With PBEsol, with HSE06's band energies, we obtain for LiAlTe2 in I-42d (carriers: holes) a relative contribution of acoustic modes to the resistivity of holes, to the nearest 5% of 0.0 % and a density of states effective mass m*_d of holes from HSE06 bands of 0.57 mₑ.
Calculations on WB2Se2S2 in P3m1 (carriers: holes) with PBEsol, with HSE06's band energies yield a relative contribution of acoustic modes to the resistivity of holes, to the nearest 5% of 35 % and a density of states effective mass m*_d of holes from HSE06 bands of 1.04 mₑ.
With PBEsol, with HSE06's band energies, we obtain for PbI₂ in P6₃/mmc (carriers: holes) a relative contribution of acoustic modes to the resistivity of holes, to the nearest 5% of 5 % and a density of states effective mass m*_d of holes from HSE06 bands of 1.11 mₑ.